Calculated properties

| Formula | System | Method | Remark | Common logarithm of the fraction of sites occupied by the intact molecule at equilibrium at 250 °C, disregarding reactions |
|---|---|---|---|---|
| amorphous HfO2 with 6.7 OH per 100 Å² of surface | (cyclopentadienyl)trimethoxohafnium adsorbed on a full inhibitor layer of (dimethylamino)trimethylsilane (bound by SiMe3(NMe2) + H* → SiC3H9* + C2H7N; 2.5 per nm²), less one molecule per cell,, in-plane cell area 1.19 nm², pressure of the gas 10 Pa | transition-state theory on ωB97M-V//r²SCAN+rVV10 | not checked against measurements; one patch of a glass that a learned potential made; with estimated vibrations | -2.5 |